Calculations on Ru(cyclo[CH2CHCHCHCHCH])(PhEt) adsorbed on Ru(0001) (PhEt: ethylbenzene) with rev-vdW-DF2 yield a Ru-H bond length within the adsorbate of 1.88 Å.